Computed values

Q: What does HSE06 hybrid DFT give for WMn2Zn (P4/mmm) (remark: doubtful)?
A: The G_VRH is 74.34 GPa, the E_Hill is 181.1 GPa, the C11 is 187.3 GPa, the C12 is 84.27 GPa, the C13 is 69.37 GPa and the C33 is 151.1 GPa.

Task: estimate the DD-r²SCANH result for O (Cmme, #67).
Answer: calculated bandgap 2.18 eV

Task: estimate the DFT (PBEsol) result for FeSnPb (Ima2).
Answer: magnetization M 0.57 Bohr magnetons per atom

Task: estimate the DFT (PBEsol) result for ScCu2Co (P4/mmm).
Answer: crystallographic density D_x 7.477 g/cm³, average nearest-neighbor distance 2.544 Å, unit-cell parameter a 3.597 Å, unit-cell parameter c 3.964 Å and average Cu-site bond length (12 nearest neighbors) 2.632 Å

Q: What does DFT-LDA give for NbWGe2Si2 (C2/m) (+0.8% biaxial strain in the (001) plane)?
A: The mean atomic volume is 14.6 A^3/atom.

Q: What does DFT-LDA give for STe2Zn3 (Imm2, #44)?
A: The electron effective mass m* is 0.10 mₑ.

Task: estimate the r2SCAN meta-GGA result for SeV3 (I-42m, #121).
Answer: mean atomic volume 13.6 A^3/atom

Q: What does vdW-DF2 give for Cr3MnSe8 (R-3m, #166) (under biaxial strain of -3% in the (0001) plane)?
A: The DOS near E_F (about ±0.4 eV) is 0.529 states/eV per atom, the spin polarization around the Fermi energy is 65.23 % and the largest on-site spin moment is 2.884 μB.

Q: What does DFT (PBEsol) give for Bi2Sc2SeTe (P4mm, #99) (under biaxial strain of +2% in the (100) plane) (remark: doubtful: the cell's symmetry or starting geometry may have kept it from a lower structure)?
A: The DOS near E_F (about ±0.2 eV) is 0.156 states/eV per atom, the strain energy is 5.354 meV/atom and the average in-plane normal stress (+ tensile, − compressive) is 1.726 GPa.

Task: estimate the GAM result for Br3KYb (Pm-3m, #221) (under biaxial strain of +1.5% in the (111) plane, other dimensions fixed) (remark: doubtful).
Answer: hole effective mass m_h* harmonically averaged over directions 1.530 mₑ

Task: estimate the r2SCAN meta-GGA result for Ba2SrRu3O9 (R-3m).
Answer: unit-cell parameter a 5.696 Å, unit-cell parameter c 21.51 Å, crystallographic density D_x 6.670 g/cm³ and average nearest-neighbor distance 2.156 Å

Task: estimate the r2SCAN meta-GGA result for BaO7Si2Zn2 (Cmcm, #63) (applied [100]–[001] shear of +4.5%).
Answer: hole effective mass m_h* harmonically averaged over directions 2.614 mₑ, median optical transition energy E_med 11.94 eV, strain energy 4.740 meV/atom and shear stress 2.415 GPa

Task: estimate the MS2 result for BeNa2GeS4 (I-4) (remark: doubtful: it includes the strain energy of another functional's geometry).
Answer: formation energy from the elements -1.02 eV/atom

Q: What does PET-OMat-S (machine-learned potential) give for Y2HfO5 (Cmcm) (-1.2% biaxial strain in the (001) plane)?
A: The mean atomic volume is 15.4 A^3/atom.

Task: estimate the DFT (PBEsol) result for C6K2TaZr (Fm-3m, #225) (constrained to the K2ZrTaO6 lattice).
Answer: calculated bandgap 0.00 eV

Task: estimate the DFT-LDA result for NiSbY (F-43m, #216) (under biaxial strain of -0.8% in the (001) plane) (remark: doubtful: the gap is so narrow that the bands may be inverted).
Answer: electron effective mass m* 0.74 mₑ

Task: estimate the HSE06+BSE result for Ruddlesden-Popper Ba2SnO4 (I4/mmm).
Answer: n(589 nm) with excitonic effects 2.134

Task: estimate the HSE12s result for Pb4SSe2Te (I-42m, #121).
Answer: calculated direct band gap 0.992 eV

Q: What does evGW0@PBEsol give for AsBaO6Sb (P-31m, #162)?
A: The calculated direct band gap is 5.494 eV.

Q: What does Stillinger-Weber (force field) give for CdHgSe2 (P-4m2)?
A: The B_0 is 53 GPa.

Task: estimate the PET-OMAD-S (machine-learned potential) result for CdPbSn2Te4 (Pmm2, #25).
Answer: G_VRH 20.23 GPa, E_Hill 52.59 GPa, Poisson's ratio (Voigt–Reuss–Hill average) 0.300, longitudinal sound velocity v_l (polycrystalline) 3.126 km s⁻¹, transverse elastic wave velocity in the polycrystal 1.671 km s⁻¹ and Debye temperature Θ_D from the average sound velocity 177.7 K

Task: estimate the r2SCAN meta-GGA result for cubic Br3CsPb (under uniaxial strain of +1% in the [110] direction, other dimensions fixed).
Answer: average nearest-neighbor distance 3.224 Å, shortest Cs nearest-neighbour distance 4.203 Å and d_max from Cs to its first coordination shell 4.245 Å

Task: estimate the MACE-MPA-0 (machine-learned potential) result for Ni5Mn2Sb (I4/mmm).
Answer: B_0 136 GPa

Q: What does r2SCAN meta-GGA give for Y2NiPdSn (Imm2)?
A: The crystallographic density D_x is 7.322 g/cm³, the average nearest-neighbor distance is 2.698 Å, the unit-cell parameter a is 4.411 Å, the cell length b is 8.257 Å, the unit-cell parameter c is 5.749 Å and the average Sn-site bond length (4 nearest neighbors) is 2.734 Å.